Computed values

At the SCAN level, trigonal Li2ZrF6 (+1% biaxial strain parallel to (0001), zero out-of-plane strain) (remark: doubtful) shows an orientationally averaged effective hole mass (harmonic average) of 2.219 m0.